Formula	Method	Remark	Thermodynamic threshold energy at 0 K [eV]
gas-phase dissociative electron attachment e⁻ + Hf(OMe)3(SMe) → Hf(OMe)2(SMe) + OCH3⁻	PBE0-D3(BJ)//ωB97X-D3(BJ)	not checked against measurements	3.61
the gas-phase dissociative ionization e⁻ + WSF → WF + S⁺ + 2 e⁻	B2GP-PLYP-D3(BJ)//ωB97X-D3(BJ)	not checked against measurements	16.10
gas-phase electron-impact dissociative ionization e + Cr(PF3)3 → Cr(PF3)2⁺ + PF3 + 2e	PBE0-D3(BJ)//ωB97X-D3(BJ)	not checked against measurements; a ground state's spin is unsure	6.69
gas-phase ion-pair formation e⁻ + PCl2(OEt) → PCl(OEt)⁺ + Cl⁻ + e⁻	r2SCAN-D4//ωB97X-D3(BJ)	not checked against measurements	7.39
electron-impact dissociative attachment of GeH3F gas forming GeH2F and H⁻	r2SCAN-D4//ωB97X-D3(BJ)	not checked against measurements	2.77
electron-induced heterolytic cleavage TiCl4(NH3) → TiCl3(NH3)⁺ + Cl⁻ in the gas phase	PBE0-D3(BJ)//ωB97X-D3(BJ)	not checked against measurements	7.05
gas-phase dissociative electron attachment e⁻ + NbCl4(SMe) → NbCl4⁻ + SMe	ωB97M-V//ωB97X-D3(BJ)	not checked against measurements; far from the other functionals	-0.81
the gas-phase dissociative electron attachment e⁻ + ZnEt(OEt) → ZnEt⁻ + OEt	CCSD(T)//ωB97X-D3(BJ)	not checked against measurements; a structure keeps a stray imaginary mode	3.05